Simulation summary

gaseous indium triiodide (InI3), In atom (bonded to 3 I), gas phase, single molecule by PBEsol ΔSCF on r²SCAN+rVV10 geometries (remark: its lab check passed, but lacked some of these elements) -> In 3d5/2 binding energy shift relative to In bonded to 3 C in gas-phase trimethylindium 1.78 eV
vapor-phase reaction of NiCl₂(TMEDA) with Si₂H₆ to form NiHCl(TMEDA) and SiH₃SiH₂Cl, tmeda: tetramethylethylenediamine by transition-state theory with Eckart tunneling on r²SCAN-D4//ωB97X-D3(BJ) (remark: not checked against measurements) -> log10(k_∞/cm³ molecule⁻¹ s⁻¹) at 100 °C -25.2, log10(k_∞/cm³ molecule⁻¹ s⁻¹) at 200 °C -23.1, log10(k_∞/cm³ molecule⁻¹ s⁻¹) at 300 °C -21.8, log10(k_∞/cm³ molecule⁻¹ s⁻¹) at 400 °C -20.8
reactant complex of the gas-phase oxidative addition MoCp(CO)(NO) + CH3OH → MoH(CH3O)Cp(CO)(NO), singlet state by ωB97X-D3(BJ) -> distance between the O and H atoms whose bond is broken in the reaction 0.96 Å, Mayer bond order of the O–H bond broken in the reaction 0.94, Mo-O bond distance (bond that forms during the reaction) 2.24 Å, Mayer bond index of the Mo-O bond that the reaction creates 0.30, Mo-H bond distance (bond that forms during the reaction) 2.68 Å, Mayer bond index of the Mo-H bond that the reaction creates 0.00
the gas-phase reaction SiMe3(OtBu) → SiMe2(OtBu) + Me by ωB97M-V//PBE0-D3(BJ) -> bond dissociation energy at 298 K (as an enthalpy) 397.7 kJ mol⁻¹, Gibbs free energy of reaction at 298 K and 1 bar 347 kJ mol⁻¹, Gibbs free energy of reaction at 500 K and 1 bar 313 kJ mol⁻¹, Gibbs free energy of reaction at 700 K and 1 bar 279 kJ mol⁻¹
LuZnSn₂ (P4/nmm), relaxed using the r2SCAN functional by PBEsol + Boltzmann transport with a constant mean free path (remark: not checked against measurements) -> relative resistivity change in a transverse magnetic field (orbital effect, averaged over three axes, B times mean free path of 100 T nm) 3.2 %, relative resistivity change in a transverse magnetic field (orbital effect, averaged over three axes, B times mean free path of 1000 T nm) 74 %, relative resistivity change from orbital motion in a longitudinal magnetic field, averaged over three axes at Bℓ = 100 T nm 1.9 %, relative resistivity change from orbital motion in a longitudinal magnetic field, averaged over three axes at Bℓ = 1000 T nm 37 %
Ir(111), with a quarter layer of O in fcc hollows (2×2), surface Ir atom (bonded to 9 Ir, and to C and Al of the adsorbate; 1.1 Å below the adsorbate-free surface's top heavy atom) beside reacted AlMe2Cl (split into CH3AlCl (on Ir and O) and CH3 (on O)), coverage 0.98 per nm² by PBEsol ΔSCF on r²SCAN+rVV10 geometries (remark: its lab check passed, but had no case like this; other products may be lower) -> iridium 4f7/2 electron binding energy below the Fermi level after calibration against a single experimental peak 60.45 eV, Ir 4f7/2 binding energy shift relative to the substrate peak -0.36 eV
AuAl (P2₁/m), missing Al atom, 2e Al site with nearest neighbour Au at 2.59 Å (β = 92°) by RPBE + dilute-defect thermodynamics (remark: not checked against measurements) -> low-temperature effective formation energy at exact stoichiometry 0.65 eV
amorphous ternary oxide containing indium and zinc in a mole ratio of 5 to 1, O atom (neighbours In at 2.09 Å (which has 6 O), In at 2.11 Å (6 O), In at 2.19 Å (5 O); 3.45 Å from the defect) at an O vacancy (charge 0; the missing O was bonded to 4 In; nearest metals In at 2.1 Å, In at 2.2 Å, In at 2.6 Å, In at 2.7 Å and Zn at 3.3 Å) by LAK on r²SCAN geometries (remark: such values missed their lab check; a learned potential made the glass; the structure isn't a minimum in HSE06) -> ¹⁷O C_Q 4.78 MHz, electric field gradient asymmetry parameter 0.73
bare Ge(100), with buckled dimers (p(2×2)), C atom (in C2H5Zn; bonded to 2 H, C and Zn) of reacted ZnEt2 (split into C2H5Zn (on Ge) and C2H5 (on Ge)), coverage 0.78 per nm² by PBEsol ΔSCF on r²SCAN+rVV10 geometries (remark: its lab check passed, but had no case like this; other products may be lower) -> C 1s binding energy (referenced to the vacuum level of the adsorbate-free surface, calibrated to one measured line) 288.42 eV
hydrogenated amorphous silicon carbon nitride (SiCN:H) with 39 at.% H (model composition Si₃₆N₂₂C₂₈H₅₄), reaction Si-H + H2 → Si-H + H2 of one molecule with one Si-H bond, at a representative 1.49 Å Si–H bond, with the attacked Si coordinated by 1 H, 1 N and 2 C, and the leaving H by 1 Si by PBE0-D3(BJ) on r²SCAN+rVV10 geometries (remark: not checked against measurements; the glass is a bond-switching model) -> energy of the pre-reaction complex relative to the gas-phase molecule and the bare glass -0.04 eV
TiN(111) with 1 ML NH on the next N sites and adsorbed TiF₄, adsorbed without dissociation, 1.08/nm² by r²SCAN+rVV10 (remark: an idealized termination) -> d_min(Ti_ads-H_surf) 2.15 Å, d_min(Ti_ads-N_surf) 1.97 Å, shortest N-H···F hydrogen bond length, from surface H to acceptor F 1.99 Å, maximum change in Ti–F bond length upon adsorption 0.100 Å
wurtzite gallium nitride, H in an interstitial position complexed with a substitutional Mg impurity at the Ga site, charge 0, Cs symmetry, local vibrational mode: the 2nd highest of 4, a bend or wag of H across its bond to N by HSE06 at r²SCAN's lattice -> harmonic vibrational wavenumber 1025 1/cm
decomposition of adsorbed CHCC to adsorbed CH and adsorbed C2 on Co/Si-terminated CoSi₂(110) by r²SCAN+rVV10//rev-vdW-DF2 (remark: not checked against measurements) -> reaction energy at infinite separation of the adsorbed species 0.31 eV
Si(110) covered with hydrogen except at the reacting site, band of the Si-H stretch of SiH bonded to three Si (2 modes per cell) at the reacting site after the step Cl* + H* → HCl(g) (at two bonded surface atoms (Si-Cl and Ge-H)), 1.3 nm² supercell by rev-vdW-DF2 (remark: not checked against measurements; the product may have lower forms) -> integrated IR absorption intensity per cell, polarised along the surface normal 25 km/mol
otherwise H-covered Si(001)-2×1, reaction H2O(g) → OH* + H* (dissociative adsorption) at the two atoms of one dimer (bare Ge and bare Ge), 2.36 nm² cell by ωB97M-V//r²SCAN+rVV10 (remark: r2SCAN+rVV10 missed its lab check on barriers) -> E_a from the adsorbed state 0.88 eV, apparent activation energy (TS relative to the separated reactants) 0.20 eV, reverse activation energy 1.77 eV
amorphous Al2O3 between W(110) electrodes, Al atom (bonded to 5 O at 1.79 to 1.99 Å; 3.9 Å into the amorphous Al2O3 from the electrode's outer plane) in a stack by r²SCAN ΔSCF (remark: atoms' shifts narrowly missed their lab check; one small model of the interface; the stack has a lower, rebuilt form; the oxide's binding energies are probably too high) -> Al 2p CEBE (zero at E_F, scale calibrated to one measured line) 75.17 eV